- Si0.5Ge0.5(100)-(2×1) with one F per dimer atom, etch step F2(g) → F (on a further Ge) + F (on a further Si), with the surface's Si-Ge and Ge-F parted, and Ge-F formed (the first reaction of F2 near the Si-Si back bond of (*Si)SiF3; once the site has reacted with 2 F2), near the site: one Si atom starts bonded to Si at 2.34, Si at 2.36, Si at 2.38, Ge at 2.40 Å, 1.22 nm² cell: transition-state theory on RPBE//r2SCAN+rVV10 (remark: r2SCAN+rVV10 missed its lab check on barriers; another bond may react more easily; one random arrangement of the alloy; the saddle may be that of another motion) log10 of the rate of crossing the barrier in s⁻¹ (from the gas at 1 Torr, per free site, 25 °C) -3.1, log10 of the rate of crossing the barrier in s⁻¹ (from the gas at 1 Torr, per free site, 250 °C) -0.4, log10 of the rate of crossing the barrier in s⁻¹ (from the gas at 1 Torr, per free site, 600 °C) 1.2
- single gold adatom on a bare InAs(110) surface: transition-state theory on PBEsol with r2SCAN+rVV10's prefactor (remark: the same calculation in r2SCAN+rVV10 missed its lab check on barriers; the search for paths was incomplete; the adatom is metastable, as it's lower once it enters or rearranges the surface; only a scale, as the barrier is under 3 kT) rate per path of hopping in the easiest direction (25 °C) 1.9e+11 s⁻¹, rate per path of hopping in the easiest direction (100 °C) 2.7e+11 s⁻¹, rate per path of hopping in the easiest direction (250 °C) 4.1e+11 s⁻¹, rate per path of hopping in the easiest direction (400 °C) 5.2e+11 s⁻¹
- alpha-quartz SiO2 (P3221), B on Si's site next to Hf on Si's site, charge 0, spin 1/2, about C1 symmetry, nucleus: Hf with 4 O at 1.90 to 2.03 Å, part of the defect, 2.03 Å from the atom with the most spin: r2SCAN on HSE06 geometries net spin on the atom (in its Voronoi cell) 0.003 electrons
- amorphous In-Ga-Zn-O (In:Ga:Zn = 5:1:3), H atom (neighbours Zn at 1.63 Å (which has 3 O), Zn at 1.77 Å (4 O); nearest O at 2.71 and 2.71 Å) at an O vacancy holding one H (charge 0; as H on metal; the missing O was bonded to 2 In and 2 Zn; nearest metals Zn at 2.0 Å, In at 2.1 Å, In at 2.1 Å, Zn at 3.2 Å and Zn at 3.5 Å): r2SCAN meta-GGA (remark: a learned potential made the glass; it may ionize in a larger cell; this form is never the stable one in HSE06) net s spin on the atom (in its PAW sphere) 0.017 electrons
- amorphous In-Ga-Zn-O (In:Ga:Zn = 1:2:1), O atom (bonded to 2 In, 1 Ga and 1 Zn at 1.92 to 2.18 Å), defect-free, quenched sample 7: HSE06 on r2SCAN geometries (remark: such values missed their lab check; a learned potential made the glass; the sign means little, as η is near 1) quadrupole coupling C_Q of ¹⁷O 1.69 MHz
- Al(C2H5)2Cl adsorbed on the (10-11) facet of Ni2Al3 with Al as the terminating layer: detailed balance with unit sticking on rev-vdW-DF2 (remark: this method missed its lab check on binding energies) log10 of the desorption rate constant in s⁻¹ (200 °C) -1.9, log10 of the desorption rate constant in s⁻¹ (300 °C) 1.4, log10 of the desorption rate constant in s⁻¹ (400 °C) 3.7
- gas-phase conversion of RhF6 to Rh(OOH)F5 via protonolysis by H2O2 with release of HF: transition-state theory with Eckart tunneling on PBE0-D3(BJ)//ωB97X-D3(BJ) (remark: the same calculation in ωB97M-V missed its lab check on rates; in ωB97M-V at 300 °C it's limited by collisions, so only an upper bound; part of the path wasn't followed, so the barrier may be higher; needs a change of spin, so may be far slower; overstated, as the saddle lies below the reactants) log10 of the rate constant in cm³ molecule⁻¹ s⁻¹ (100 °C, quartet path, high-pressure limit) -9.4, log10 of the rate constant in cm³ molecule⁻¹ s⁻¹ (200 °C, quartet path, high-pressure limit) -9.3, log10 of the rate constant in cm³ molecule⁻¹ s⁻¹ (300 °C, quartet path, high-pressure limit) -9.3, log10 of the rate constant in cm³ molecule⁻¹ s⁻¹ (400 °C, quartet path, high-pressure limit) -9.3
- the aqueous cleavage of the Ge-H bond of GeH3-H by F⁻ with NH4⁺, 3 further explicit waters, etchant at 1 mol/L, its parts already together, direct path with no adduct: B3LYP-D4/C-PCM (remark: this method missed its lab check; ωB97M-V's barriers for Ge and SiGe are far above those from measured etch rates) Gibbs energy rise at 25 °C (between the two points that set ωB97M-V's barrier) 152.7 kJ/mol
- gaseous W(C2Me2)(CO)5, name: (2-butyne)pentacarbonyltungsten: binary-encounter-Bethe (BEB) theory on Hartree-Fock orbitals with an ωB97M-V threshold (remark: not checked against measurements) peak total electron-impact ionization cross section 27.2 Å², electron energy at the peak of the ionization cross section 84 eV
- HfZrO4 (Pc), F on O's site next to Y on Zr's site, polar orthorhombic phase, Hf and Zr in alternate (001) planes, charge -1, spin 1/2, on the O site with 1 Hf and 2 Zr at a mean 2.11 Å, about C1 symmetry, nucleus: Y with 7 O at 2.14 to 3.05 Å and 1 F at 2.34 Å, part of the defect, 4.01 Å from the atom with the most spin: HSE06 hybrid DFT (remark: hardly checked against measurements for such a metal; this charge is never the stable one; the isotropic part lacks core polarization) isotropic ⁸⁹Y hyperfine coupling a 0.13 MHz, axial ⁸⁹Y hyperfine coupling b (A∥ = a + 2b) -0.04 MHz
- dimolybdenum carbide (Pbcn, orthorhombic), ζ-Fe2N-type structure, axes a < c < b, in shear on (010) along [001], other stresses relaxed: r2SCAN meta-GGA (remark: past the first instability in r2SCAN) strain energy (at 21% shear strain) 200.9 meV/atom, strain energy (at 21.9% shear strain) 214.5 meV/atom
- silicon carbide (F-43m, cubic), in biaxial tension in (100), equal strains in the plane, free along its normal: DFT (PBEsol) mean in-plane true stress (at 24% biaxial strain) 49.8 GPa, mean in-plane true stress (at 26% biaxial strain) 50.7 GPa, mean in-plane true stress (at 28% biaxial strain) 48.8 GPa
- gaseous ZrCl3(dmae), name: trichloro(2-dimethylaminoethoxo)zirconium: G0W0@ωB97X-D3(BJ)//ωB97X-D3(BJ) (remark: not checked against measurements) binding energy of occupied level 19 (counted from the highest, with levels of like energy grouped) 23.7 eV, binding energy of occupied level 20 (counted from the highest, with levels of like energy grouped) 24.1 eV, binding energy of occupied level 21 (counted from the highest, with levels of like energy grouped) 24.1 eV, binding energy of occupied level 22 (counted from the highest, with levels of like energy grouped) 29.6 eV, binding energy of occupied level 23 (counted from the highest, with levels of like energy grouped) 30.7 eV, binding energy of occupied level 24 (counted from the highest, with levels of like energy grouped) 38.0 eV
- GaAlSb2 (P-4m2, tetragonal), Mn(Al), an ordered alloy: DD-RSH-CAM distance from the Mn atom to its nearest neighbour, Sb (charge 0) 2.72 Å, displacement of the Mn atom from the lattice site (charge 0) 0.01 Å, distance from the Mn atom to its nearest neighbour, Sb (charge -1) 2.73 Å, displacement of the Mn atom from the lattice site (charge -1) 0.01 Å
- monoclinic hafnia, (Ba(Hf) + Ta(Hf)) complex, charge -1, atom: Ta with 7 O at 1.90 to 2.27 Å, part of the defect: r2SCAN ΔSCF (remark: such values missed their lab check, which had only other elements; the frozen core may make Ta's shifts 10 to 20% too large) core-level Ta 4f binding-energy shift (relative to Ta on Hf's site at charge +1) -0.72 eV, initial-state part of the Ta 4f shift (relative to Ta on Hf's site at charge +1) -0.73 eV, final-state (screening) part of the Ta 4f shift (relative to Ta on Hf's site at charge +1) 0.01 eV
- V_S–Cl complex near the a-SiO2/1L-MoS2 interface, 1.5 Å into the monolayer MoS2 from interface 1: TASK (remark: one site in one model; shallow levels aren't counted) stable charge with the Fermi level at the VBM of monolayer MoS2 1 e, stable charge with the Fermi level at the CBM of monolayer MoS2 0.00 e
- Si dangling bond backed by three Si atoms near the interface of SiO2 on Si0.75Ge0.25(001) under strain to Si, 0.8 Å into the Si0.75Ge0.25 from interface 2, total charge 0, reaction: Si-F → bare Si + F in a nearby bond: HISS + transition-state theory with a kT/h prefactor (remark: one path at one site in one model; the bonds that change differ from those named; the products have a lower arrangement; not checked against measurements) log10 of the reverse rate per second (at 125 °C) 10.6, log10 of the reverse rate per second (at 400 °C) 11.8
- (Ca, Ti)-codoped w-GaN with Ca on 16.7% and Ti on 16.7% of cation sites, (0001) film at 0% biaxial strain, one quasi-random Ga32Ca8Ti8N48 cell, lowest unconstrained path found for polarization reversal in 48 formula units: r2SCAN+rVV10 (remark: not checked against measurements) switching barrier 72.6 meV per formula unit
- amorphous H12Si108 (a-Si:H, 10 at.% H), reaction Si-Si + H2S → Si-SH + H-Si of one molecule with one Si-Si bond, at one 2.39 Å bond picked for a low transition state, with the attacked Si bonded to 4 Si, and the leaving Si to 4 Si at angles of 94°, 120° and 124° to the bond: r2SCAN on r2SCAN+rVV10 geometries (remark: barely checked against measurements; a learned potential made the glass; other bonds change too; probably about 0.2 eV too low, to judge by coupled cluster on molecules) activation barrier (from the molecule's lowest state beside the bond) 0.78 eV
- the reaction CH3CH2I* → CH3CHI* + H* on Ru(0001) precovered with 11.8 F per nm², 1.02 nm² cell: RPBE//rev-vdW-DF2 (remark: the barrier may be far too high, as the path may not begin at the reactant's lowest pose) activation barrier from the adsorbed reactant 2.59 eV, reverse activation barrier from the separately adsorbed products 0.38 eV, energy of the transition state relative to the gas-phase reactant 2.34 eV
- sinoite (disilicon dinitride oxide), (P(Si) + P(Si)) complex, charge -2, atom: P with 1 O at 1.70 Å and 1 N at 1.83 Å, part of the defect: PBEsol ΔSCF on r2SCAN geometries (remark: such values missed their lab check, which had only other elements) core-level P 2p binding-energy shift (relative to P on Si's site at charge +1) -6.99 eV
- hydrogen loss from adsorbed Si3H8 (Si3H8* → SiH3SiHSiH3* + H*) on the Si-terminated C54-TiSi2(111) slab carrying 3.7 preadsorbed N(CH3)2/nm², 1.36 nm² cell: rev-vdW-DF2 (remark: not checked against measurements; an adsorbed state may be short-lived; it may split as it lands; the surface itself rearranges; the layer rearranges into a higher form than its reference, and a lower one may exist) reaction energy (each species adsorbed separately) 0.00 eV
- oxidation of SiF3-H at its Si-H bond by H2O2 with F⁻ ions in aqueous solution, 3 further explicit waters, etchant at 1 mol/L, its parts already together, multistep oxidation: LC-ωPBE-D3(BJ)/SMD//B3LYP-D4 (remark: this method missed its lab check; no saddle was found, so a constrained structure stands in for it) Gibbs energy of the first transition state relative to the separated reactants (Si-O forms, 25 °C) 23.8 kJ/mol
- indium gallium zinc oxide (R3m, rhombohedral), Ce(In), ordered model, charge +1, no free-carrier scattering, averaged over directions: PBEsol (partly with r2SCAN force constants) + T-matrix and Boltzmann transport (remark: the same calculation in r2SCAN missed its lab check on dopants that give free carriers; the defect's scattering is probably a little low; the real, disordered material conducts heat much less well) lattice thermal conductivity at 300 K (1e17 defects/cm³) 22.7 W/(m K), lattice thermal conductivity at 300 K (1e18 defects/cm³) 22.7 W/(m K), lattice thermal conductivity at 300 K (1e19 defects/cm³) 22.5 W/(m K), lattice thermal conductivity at 300 K (1e20 defects/cm³) 21.1 W/(m K), lattice thermal conductivity at 300 K (1e21 defects/cm³) 15.2 W/(m K)